Simulation summary

a bilayer of α-In2Se3-type Ga2Te3 (fourfold side up) on α-In2Se3-type Ga2Te3 (fourfold side down) midway between AbBcA BcAaB and AbBcA CaBbC stacking, sites lettered from the bottom, anions in capitals by HSE06-D3(BJ) on r2SCAN+rVV10 geometries (remark: not checked against measurements; a layer's own planes slip at some shifts, so it may keep its form only by symmetry; rough at this method's coarser settings; sensitive to the layer spacing, which this method didn't relax) -> relative energy with respect to AbBcA BcAaB stacking 35.47 meV per unit cell